[B2GP-PLYP-D3(BJ)//ωB97X-D3(BJ)] gas-phase ion-pair formation e⁻ + As(vinyl) → As⁻ + C2H3⁺ + e⁻ (remark: not checked against measurements): 0 K thermochemical limit for the reaction = 10.69 eV
[rev-vdW-DF2] subsurface interstitial N under the Si-terminated C54-TiSi2(111) surface, axes a < b < c, the most weakly bound atom of an adsorbed layer of 4.4 N atoms/nm² (3 per cell), with the others left on the surface, most stable site 2.15 to 4.3 Å deep (remark: the clean surface is partly reconstructed): N vibrational frequency (lowest of three modes, frozen lattice) = 338 cm^-1, vibrational wavenumber of N in the frozen host (intermediate mode of three) = 494 cm^-1, highest of the three vibrational frequencies of N (host atoms fixed) = 681 cm^-1
[CCSD(T)//ωB97X-D3(BJ)] the gas-phase dissociation MeC≡CMe → CH3CC + CH3, parent molecule: 2-butyne (remark: not checked against measurements): bond dissociation energy at 0 K = 5.35 eV
[HSE06] oxygen vacancy near the a-Al2O3/a-In3GaZn2O8 interface, 1.7 Å into the amorphous In3GaZn2O8 from interface 2, total charge +1, reaction: H in the O vacancy → the vacancy + H on a nearby anion (remark: one path at one site in one model; not checked against measurements): ETS − EIS = 1.65 eV, reverse reaction barrier = 1.75 eV, ΔE_rxn = -0.09 eV
[HISS + one-dimensional multiphonon theory with HSE06 coupling] wurtzite gallium mononitride, Si(N) center, net magnetization 1 μB (q = +4), 0 μB (q = +3), metastable geometry for q = +4 (remark: it has rearranged away from the named sites; one charge is never the lowest (negative U); the same atoms are lower as another defect; an unsure charge correction; the repulsion is overstated; such values missed their lab check badly, and real capture can be far faster): σp (direct multiphonon, 300 K, q = +3) = 2.8e-21 cm²
[r2SCAN on r2SCAN+rVV10 geometries] 0.25 ML O(hcp)/Ru(0001)-(2×2), C atom (in CH3; bonded to 3 H, and to Ru of the surface) of reacted HfCp2Me2 (split into C11H13Hf (on O) and CH3 (on Ru)), adsorbed at a surface density of 0.99 × 10¹⁴ per cm² (remark: other products may be lower): net Bader charge of the carbon atom in the ground state = -0.21 e, Bader charge of C with the core hole (hole charge included) = -1.14 e, screening electrons gained by the adsorbate with the core hole (Bader count, which overstates charge transfer) = 0.66
[r2SCAN-D4//ωB97X-D3(BJ)] gaseous CH2=CHCN, name: acrylonitrile (remark: not checked against measurements; more diffuse functions might bind the anion more; the ion is at best metastable): vertical electron detachment energy of the anion = 0.26 eV
[HSE06] nitrogen substituting for oxygen in amorphous InGaZnO4 with a low density of 4.75 g/cm³, mean over sites, Fermi level at the conduction band minimum, against ½N2 and ½O2 (remark: a learned potential made the glass; not checked against measurements, and a related check on crystals missed; a single hole may be bound too weakly): E^f (q = 0) = 4.62 eV
[PBEsol on rescaled r2SCAN geometries] cubic iridium (space group No. 225), substrate-free layer, 0.67 nm thick, parallel to the (111) plane, thickness of 3 atomic planes (remark: not checked against measurements): energy ΔE above the bulk crystalline phase (T = 0 K) = 0.713 eV atom⁻¹, surface excess energy based on nominal area at 0 K = 2.69 J m⁻²
[r2SCAN+rVV10//rev-vdW-DF2] CH3NCH2 on Si-terminated h-MoSi2(10-11) (remark: the same calculation in rev-vdW-DF2 missed its lab check on binding energies): adsorption free energy in the harmonic approximation at 200 °C and 10 Pa = -0.80 eV, adsorption free energy in the harmonic approximation at 300 °C and 10 Pa = -0.51 eV, adsorption free energy in the harmonic approximation at 400 °C and 10 Pa = -0.23 eV
[HSE06 on r2SCAN+rVV10 geometries] rock salt AlN with Yb on 16.7% of the cation sites, stress-free, one quasi-random Al40Yb8N48 cell (remark: the same calculation in r2SCAN+rVV10 missed its lab check): energy referenced to the wurtzite polymorph = 334.2 meV per formula unit
[rev-vdW-DF2] saddle-point configuration for an inward H hop at the W(110) surface, between the most favorable site in the first 2.15 Å below the surface and the most favorable one 2.15–4.3 Å down, 1.8 H atoms/nm²: H vibrational frequency (lower of two transverse modes, frozen lattice) = 1496 cm^-1, larger of the two hydrogen normal-mode frequencies transverse to the reaction path with the host immobilized = 2084 cm^-1
[r2SCAN+rVV10] β-phase Si3N4(0001) with mixed surface termination, 6.0 NH2 plus 6.0 NH per nm², etch step (*N)2GeF2 + HF(g) → (*N)GeF3···*NH (HF adding across the Ge-N back bond; once the site has reacted with 1 HF; Ge in place of the reacting Si atom; the site also has a dative bond to *NH2), A = 1.50 nm² per surface cell: d_Ge-F (new bond, product) = 1.88 angstrom, d_N-H (new bond, product) = 1.03 angstrom
[ωB97M-V//ωB97X-D3(BJ)] gaseous ZnEt(NHtBu), name: (tert-butylamido)(ethyl)zinc: N 2p contribution to the orbital from which the electron is removed in vertical ionisation = 82 %, C 2p contribution to the orbital from which the electron is removed in vertical ionisation = 9 %, root-mean-square orbital radius r_rms of the electron removed by vertical ionization = 1.5 angstrom
[rev-vdW-DF2] amorphous SiO2 with 4.1 OH per nm², band of the antisymmetric C-H stretch of CH2 bonded to C and Si (mixed with the antisymmetric C-H stretch of CH2 bonded to two C; one mode per cell) at the reacting site after the step O-H* + Si(nPr)Cl3 → O-Si(nPr)Cl2* + HCl, 1.5 nm² cell (remark: such values missed their lab check in r2SCAN+rVV10; one small patch, and a learned potential made the glass; the product may have lower forms): band position (harmonic approximation) = 2975 cm^-1
[ωB97X-D3(BJ)] transition state of the gas-phase abstraction Hf(N(CH3)2)4 + H → Hf(CH3NCH2)(N(CH3)2)3 + H2, doublet reaction channel: abs(ν_imag) = 1090 cm^-1, Hirshfeld fragment charge (first reactant) = 0.07 e, fragment spin population of reactant 1 = 0.48